Simulation summary

r²SCAN predicts that Ge-doped diamond (Fd-3m) with [Ge] = 5.5×10²¹ cm⁻³ (3.12 at.% on C sites) (periodic array of neutral dopants, at the undoped r2SCAN lattice, site symmetry -43m) (remark: not checked against measurements) has a mean bond distance between the germanium atom and its first neighbours of 1.766 Å, a Ge offset from the regular lattice position of 0.00 Å and a mean NN distance dNN of the replaced atom (undoped host) of 1.541 Å.
r²SCAN gives Zn at the Ti position in anatase (TiO2) (net spin 1 μB at charge +1 and 0 μB at charge 0) (remark: the same atoms are lower as another defect; the host also self-traps holes; such energies were too low in their lab check) a vertical valence-band-to-defect transition energy, initial charge +1 of 1.41 eV.
DD-r2SCAN gives a pair made of Au on a lattice site and an interstitial vanadium atom in c-Si (net spin 1 μB at charge +1 and 2 μB at charge 0) (remark: may be a broken-symmetry spin state) a (1+/0) thermodynamic transition level above the valence band edge of 0.29 eV and a (1+/0) thermodynamic transition level below the conduction band edge of 0.86 eV.
LAK on r2SCAN geometries predicts that an O atom (bonded to 1 In and 2 Ga at 1.88 to 2.11 Å) in indium gallium oxide (amorphous, 2 In per 1 Ga) (defect-free, quenched sample 6) (remark: such values missed their lab check; a learned potential made the glass) has a ¹⁷O quadrupole coupling constant (C_Q) of 4.91 MHz.